r2SCAN on r2SCAN+rVV10 geometries gives a surface W atom (bonded to H and 10 W, and to C and Si of the adsorbate; 0.1 Å above the adsorbate-free surface's top heavy atom; one of 2 alike) beside the adsorbed product of the step SiMe3(NMe2) → SiMe3* + NMe2* on adsorbate-free W(110) (coverage = 0.88/nm2) (remark: the product may have lower forms) a Bader charge of W (ground state) of 0.11 e and a Bader charge of W (with the core hole, counting its charge) of -0.48 e.